PBEsol on HSE06 geometries predicts that the V_Si-Sb_Si complex in c-Si (charge -2, spin 1/2, about D3d symmetry, nucleus: Sb with 6 Si at 2.82 to 2.83 Å, part of the defect, 2.82 Å from the atom with the most spin) (remark: probably depends on the cell's size; sensitive to the k-mesh; the isotropic part lacks core polarization; in a test radical the isotropic part was over 25% off the all-electron value) has an isotropic ¹²¹Sb hyperfine coupling a of 3492 MHz and an axial ¹²¹Sb hyperfine coupling b (A∥ = a + 2b) of -1.68 MHz. r2SCAN ΔSCF gives a Ga atom (with a share of the trapped electrons; neighbours O at 1.87, 1.92 and 1.96 Å; nearest metal Zn at 2.35 Å; 2.56 Å from the defect) at interstitial H (charge -1; as a hydroxyl; nearest metals Zn at 2.3 Å, Zn at 2.5 Å, Ga at 2.6 Å, Zn at 2.6 Å and Ga at 2.7 Å) in amorphous form of InGaZnO4 (remark: not checked against measurements; a learned potential made the glass; metals trap two of the electrons, and in HSE06 such forms are almost never as stable as charge +1; without the cell's charged background, about 0.2 eV higher per unit of positive charge) a core-level Ga 2p binding-energy shift (relative to its element's mean in the defect-free film) of -0.58 eV.